Calculated properties

Formula, Symmetry, System, Theory, Remark, Result
monoclinic HfZrFe7, "Cm, #8", 1 + 1 superlattice, DFT-PBEsol, -, atomic volume 13.1 Å³/atom
GaAlSeS, -, sheet, PBEsol+D3(BJ), doubtful, ionisation energy 5.44 eV
monoclinic ZrSnPt2S2Se6, "Pm, #6", 1 + 1 superlattice, r²SCAN+rVV10, -, hole eff. mass (directional harmonic avg.) 0.583 m₀
orthorhombic YLuLa6O2, "Pmma, #51", 2 + 2 superlattice, r²SCAN+D3(BJ)-ATM, -, ΔE_f -1.25 eV/atom
MnCoNi2, P4/mmm, -, WC, doubtful: it includes the strain energy of another functional's geometry, ΔE_f -0.02 eV/atom
Sb2SSe2, -, "atomically thin sheet, two layers, turned 180°, Se over S", DFT (LDA), -, ionisation energy 5.29 eV
hexagonal Fe2CoPt, "P-6m2, #187", -, DFT-PBEsol, -, magnetic moment 1.85 μ_B/atom
orthorhombic Cu2AlGaS4, "P2221, #17", 2 + 2 superlattice, DFT-r2SCAN, -, atomic volume 18.5 Å³/atom
LaRh2Si2N, I4/mmm, -, DFT-r2SCAN, -, lattice parameter a 4.030 Å; lattice parameter c 11.72 Å; mass density 7.237 g/cc; mean NN distance 2.121 Å; mean separation ⟨d⟩ between nitrogen and its 2 closest neighbors 1.727 Å
monoclinic CuAl4, "C2/m, #12", -, DFT-r2SCAN, -, mean separation ⟨d⟩ between aluminum and its 12 closest neighbors 2.776 Å
trigonal ordered Hf0.5Ti0.5S2, "P-3m1, #164", 4 + 4 superlattice, rVV10, -, atomic volume 21.2 Å³/atom
orthorhombic CaCe3Se4, "Cmmm, #65", -, DFT-HSE06, -, calculated VBM–CBM gap 0.00 eV
orthorhombic Ag2AlGaS4, "P2221, #17", 2 + 2 superlattice, PET-OMAD-S+D3(BJ) (machine-learned potential), -, atomic volume 20.2 Å³/atom
tetragonal ScAuCd, "P4/mmm, #123", -, DFT (LDA), doubtful: it includes the strain energy of another functional's geometry, ΔE_f -0.54 eV/atom
monoclinic Hf2ZrTiN2, "Pm, #6", 1 + 1 superlattice, SevenNet-l3i5 (machine-learned potential), -, ΔE_f -1.23 eV/atom
TaCoIr, Pmma, 2 + 2 superlattice, SG4, -, calculated VBM–CBM gap 0.00 eV